crystal & system & theory & remark & result \\
\hline
OH-terminated amorphous Al$_{2}$O$_{3}$ (7.2 OH nm⁻²) & reaction O-[C3H9Si]* + AlMe3 → O-AlMe2* + [C3H9Si]Me (AlMe3 = trimethylaluminium) at a full inhibitor layer of (dimethylamino)trimethylsilane (bound by SiMe3(NMe2) + H* → SiC3H9* + C2H7N; 2.7 per nm²), less one molecule per cell,, A = 1.11 nm², P = 10 Pa & transition-state theory on rev-vdW-DF2//r2SCAN+rVV10 & not checked against measurements; from a constrained structure, not a true saddle; one patch of a glass that a learned potential made; the slab has a lower form; with estimated vibrations & log10 of the net rate per site in s⁻¹ at 150 °C, ignoring competing reactions -11.4; log10 of the net rate per site in s⁻¹ at 250 °C, ignoring competing reactions -6.9; log10 of the net rate per site in s⁻¹ at 350 °C, ignoring competing reactions -5.6 \\
NH$_{2}$/NH-terminated amorphous Si$_{3}$N$_{4}$ (4.3 NH$_{2}$/nm², 4.3 NH/nm²) & reaction RuCpEt(CO)2 → Ru(C5H5)Et(CO)* + CO (RuCpEt(CO)2 = dicarbonyl(cyclopentadienyl)(ethyl)ruthenium), A = 1.16 nm², P = 10 Pa & transition-state theory on r2SCAN+rVV10 & this method missed its lab check on sticking probabilities; an approximate top, which may be no true saddle; its edge-sharing tetrahedra may be unusually reactive; one patch of a glass that a learned potential made; the slab has a lower form; with estimated vibrations & log10 of the net rate per site in s⁻¹ at 150 °C, ignoring competing reactions -17.8; log10 of the net rate per site in s⁻¹ at 250 °C, ignoring competing reactions -14.5; log10 of the net rate per site in s⁻¹ at 350 °C, ignoring competing reactions -12.2; log10 of the net rate per site in s⁻¹ at 450 °C, ignoring competing reactions -10.6 \\
bare Cu(111) surface & reaction [C6H13S]* + HfCp(NMe2)3 → NMe2* + [C6H13S]Hf(C5H5)(NMe2)2 (HfCp(NMe2)3 = (cyclopentadienyl)tris(dimethylamido)hafnium) at a full inhibitor layer of hexanethiol (bound by HexSH → C6H13S* + ½ H2; 6.1 per nm²), less one molecule per cell,, A = 1.48 nm², P = 10 Pa & transition-state theory on optB88-vdW//r2SCAN+rVV10 & not checked against measurements; a lower path may exist; a surface atom is drawn up, over an unknown barrier; an inhibitor lifts off the surface, over an unknown barrier; from a constrained structure, not a true saddle; the final products' energy is unknown; with estimated vibrations & log10 of the net rate per site in s⁻¹ at 150 °C, ignoring competing reactions -59.0; log10 of the net rate per site in s⁻¹ at 250 °C, ignoring competing reactions -48.2; log10 of the net rate per site in s⁻¹ at 350 °C, ignoring competing reactions -40.8 \\
OH-terminated amorphous HfO$_{2}$ (6.7 OH nm⁻²) & reaction Hf(MeCp)2Me2 → Hf(MeCp)2Me* + Me* (Hf(MeCp)2Me2 = dimethylbis(methylcyclopentadienyl)hafnium), A = 1.19 nm², P = 10 Pa & transition-state theory on r2SCAN+rVV10 & this method missed its lab check on sticking probabilities; a lower path may exist; crowded by its periodic images; one patch of a glass that a learned potential made; other bonds change too; the product can fall back, so it assumes a further step that takes 1 s; with estimated vibrations & log10 of the net rate per site in s⁻¹ at 150 °C, ignoring competing reactions -5.7; log10 of the net rate per site in s⁻¹ at 250 °C, ignoring competing reactions -5.3; log10 of the net rate per site in s⁻¹ at 350 °C, ignoring competing reactions -7.0; log10 of the net rate per site in s⁻¹ at 450 °C, ignoring competing reactions -8.2 \\
bare Mo(110) surface & reaction MoO2Cl2 → MoO2Cl* + Cl* at a full inhibitor layer of methanethiol (bound by MeSH → CH3S* + ½ H2; 7.8 per nm²), A = 1.54 nm², P = 10 Pa & transition-state theory on r2SCAN+rVV10 & not checked against measurements; a product has no bond to the surface, and might desorb; an inhibitor lifts off the surface, over an unknown barrier; an unconfirmed saddle; includes a rearrangement of the surface; the adsorbed precursor is ionized, so this holds only at about one per cell; the inhibitors move aside, over an unknown barrier; the product can fall back, so it assumes a further step that takes 1 s; with estimated vibrations & log10 of the net rate per site in s⁻¹ at 250 °C, ignoring competing reactions -7.4; log10 of the net rate per site in s⁻¹ at 400 °C, ignoring competing reactions -9.0; log10 of the net rate per site in s⁻¹ at 550 °C, ignoring competing reactions -9.9 \\
pristine TiN(100) & reaction RuCp2 → C10H9Ru* + H* (by C-H scission, on the surface's metal atoms; RuCp2 = bis(cyclopentadienyl)ruthenium) at a full inhibitor layer of butanethiol (bound by BuSH → C4H9S* + ½ H2; 5.6 per nm²), less one molecule per cell,, A = 1.78 nm², P = 10 Pa & transition-state theory on optB88-vdW//r2SCAN+rVV10 & not checked against measurements; from a constrained structure, not a true saddle; the final products' energy is unknown; the reference layer relaxed to a lower form; with estimated vibrations & log10 of the net rate per site in s⁻¹ at 150 °C, ignoring competing reactions -41.6; log10 of the net rate per site in s⁻¹ at 250 °C, ignoring competing reactions -33.6; log10 of the net rate per site in s⁻¹ at 350 °C, ignoring competing reactions -28.1 \\
OH-terminated amorphous TiO$_{2}$ (4.1 OH nm⁻²) & reaction Ru(tmm)(CO)3 → Ru(tmm)(CO)2* + CO (Ru(tmm)(CO)3 = tricarbonyl(trimethylenemethane)ruthenium) at a full inhibitor layer of ethanol (bound by EtOH + OH* → C2H5O* + H2O; 4.1 per nm²), A = 1.46 nm², P = 10 Pa & transition-state theory on r2SCAN+rVV10 & not checked against measurements; one patch of a glass that a learned potential made; with estimated vibrations & log10 of the net rate per site in s⁻¹ at 150 °C, ignoring competing reactions -17.5; log10 of the net rate per site in s⁻¹ at 250 °C, ignoring competing reactions -14.3; log10 of the net rate per site in s⁻¹ at 350 °C, ignoring competing reactions -12.1 \\
bare W(110) surface & reaction HfCp(NMe2)3 → Hf(C5H5)(NMe2)2* + NMe2* (HfCp(NMe2)3 = (cyclopentadienyl)tris(dimethylamido)hafnium) at a full inhibitor layer of ethanol (bound by EtOH → C2H5O* + ½ H2; 6.7 per nm²), A = 1.48 nm², P = 10 Pa & transition-state theory on optB88-vdW//r2SCAN+rVV10 & not checked against measurements; from a constrained structure, not a true saddle; the final products' energy is unknown; the inhibitors move aside, over an unknown barrier; with estimated vibrations & log10 of the net rate per site in s⁻¹ at 150 °C, ignoring competing reactions -59.9; log10 of the net rate per site in s⁻¹ at 250 °C, ignoring competing reactions -49.8; log10 of the net rate per site in s⁻¹ at 350 °C, ignoring competing reactions -43.0 \\
OH-terminated amorphous SiO$_{2}$ (4.1 OH nm⁻²) & reaction [C4H9O3P]H* + MoCl5 → [C4H9O3P]MoCl4* + HCl at a full inhibitor layer of butylphosphonic acid (bound by BuPO3H2 + OH* → PC4H10O3* + H2O; 3.4 per nm²), A = 1.45 nm², P = 10 Pa & transition-state theory on optB88-vdW//r2SCAN+rVV10 & not checked against measurements; a chelated product may be lower; an unconfirmed saddle; one patch of a glass that a learned potential made; the slab has a lower form; with estimated vibrations & log10 of the net rate per site in s⁻¹ at 250 °C, ignoring competing reactions 1.8; log10 of the net rate per site in s⁻¹ at 400 °C, ignoring competing reactions 1.3; log10 of the net rate per site in s⁻¹ at 550 °C, ignoring competing reactions 1.0 \\
bare Pt(111) surface & reaction MoO2Cl2 → MoO2Cl* + Cl* at a full inhibitor layer of butanethiol (bound by BuSH → C4H9S* + ½ H2; 5.4 per nm²), A = 1.67 nm², P = 10 Pa & transition-state theory on rev-vdW-DF2//r2SCAN+rVV10 & not checked against measurements; from a constrained structure, not a true saddle; the product can fall back, so it assumes a further step that takes 1 s; the top may be a constrained point on the way into the layer; with estimated vibrations & log10 of the net rate per site in s⁻¹ at 250 °C, ignoring competing reactions -23.5; log10 of the net rate per site in s⁻¹ at 400 °C, ignoring competing reactions -21.1; log10 of the net rate per site in s⁻¹ at 550 °C, ignoring competing reactions -19.6 \\
bare Ru(0001) & reaction [C6H17N2Si]* + Ti(NMe2)4 → NMe2* + [C6H17N2Si]Ti(NMe2)3* (Ti(NMe2)4 = tetrakis(dimethylamido)titanium) at a full inhibitor layer of bis(dimethylamino)dimethylsilane (bound by SiMe2(NMe2)2 → SiC6H17N2* + ½ H2; 1.9 per nm²), 1.57 nm² cell, gas at 10 Pa & transition-state theory on rev-vdW-DF2//r2SCAN+rVV10 & not checked against measurements; from a constrained structure, not a true saddle; the final products' energy is unknown; with estimated vibrations & log10 of the net rate per site in s⁻¹ at 150 °C, ignoring competing reactions -37.4; log10 of the net rate per site in s⁻¹ at 250 °C, ignoring competing reactions -31.6; log10 of the net rate per site in s⁻¹ at 350 °C, ignoring competing reactions -27.6 \\
2×1-reconstructed Si(100) with both atoms of each dimer terminated by one H apiece & reaction AcOH → OAc* + H* (by O-H scission, opening one of the surface's Si-Si bonds; AcOH = acetic acid), A = 1.18 nm², P = 10 Pa & transition-state theory on ωB97M-V//r2SCAN+rVV10 & r2SCAN+rVV10 missed its lab check on sticking probabilities; with estimated vibrations & log10 of the net rate per site in s⁻¹ at 150 °C, ignoring competing reactions -14.7; log10 of the net rate per site in s⁻¹ at 250 °C, ignoring competing reactions -11.9; log10 of the net rate per site in s⁻¹ at 350 °C, ignoring competing reactions -9.9; log10 of the net rate per site in s⁻¹ at 450 °C, ignoring competing reactions -8.5 \\
Cu2O(100) with 5.6 bridging OH per nm² (a model of copper's native oxide), carrying the product of O-H* + RuO4 → O-RuO3(OH)* & reaction RuO3(OH)* + H2 → RuHO2(OH)2*, 1.43 nm² cell, gas at 10 Pa & transition-state theory on rev-vdW-DF2//r2SCAN+rVV10 & not checked against measurements; a spin crossing wasn't calculated; its electronic state is in doubt; the precursor's own reaction is doubtful; the product can fall back, so it assumes a further step that takes 1 s; with estimated vibrations & log10 of the net rate per site in s⁻¹ at 150 °C, ignoring competing reactions -11.5; log10 of the net rate per site in s⁻¹ at 250 °C, ignoring competing reactions -9.5; log10 of the net rate per site in s⁻¹ at 350 °C, ignoring competing reactions -9.4; log10 of the net rate per site in s⁻¹ at 450 °C, ignoring competing reactions -9.3 \\
hydroxylated (0001) surface of hexagonal La$_{2}$O$_{3}$ with 10.0 OH groups per nm² & reaction aniline → NHPh* + H* (by N-H scission), A = 1.20 nm², P = 10 Pa & transition-state theory on r2SCAN+rVV10 & this method missed its lab check on sticking probabilities; includes a rearrangement of the surface; the product can fall back, so it assumes a further step that takes 1 s; the product is barely a minimum; the slab has a lower form; the surface has many forms, and lower ones may exist; with estimated vibrations & log10 of the net rate per site in s⁻¹ at 150 °C, ignoring competing reactions -4.8; log10 of the net rate per site in s⁻¹ at 250 °C, ignoring competing reactions -6.5; log10 of the net rate per site in s⁻¹ at 350 °C, ignoring competing reactions -7.7; log10 of the net rate per site in s⁻¹ at 450 °C, ignoring competing reactions -8.6 \\
OH-terminated amorphous Ta$_{2}$O$_{5}$ (4.7 OH nm⁻²) & reaction O-H* + MoO2Br2 → O-MoO2Br* + HBr, A = 1.27 nm², P = 10 Pa & transition-state theory on r2SCAN+rVV10 & this method missed its lab check on sticking probabilities; a lower path may exist; includes a surface proton's move; one patch of a glass that a learned potential made; the product isn't quite the equation's; the slab has a lower form; with estimated vibrations & log10 of the net rate per site in s⁻¹ at 150 °C, ignoring competing reactions 4.2; log10 of the net rate per site in s⁻¹ at 250 °C, ignoring competing reactions 4.1; log10 of the net rate per site in s⁻¹ at 350 °C, ignoring competing reactions 4.1; log10 of the net rate per site in s⁻¹ at 450 °C, ignoring competing reactions 4.0 \\
bare Co(0001) & reaction CoCp2 → C10H9Co* + H* (by C-H scission; CoCp2 = bis(cyclopentadienyl)cobalt) at a full inhibitor layer of (dimethylamino)trimethylsilane (bound by SiMe3(NMe2) → SiC5H14N* + ½ H2; 2.0 per nm²), 1.47 nm² cell, gas at 10 Pa & transition-state theory on r2SCAN+rVV10 & not checked against measurements; assumes that the H is carried off; its electronic state is in doubt; the inhibitors move aside, over an unknown barrier; with estimated vibrations & log10 of the net rate per site in s⁻¹ at 150 °C, ignoring competing reactions -0.3; log10 of the net rate per site in s⁻¹ at 250 °C, ignoring competing reactions -0.5; log10 of the net rate per site in s⁻¹ at 350 °C, ignoring competing reactions -0.6 \\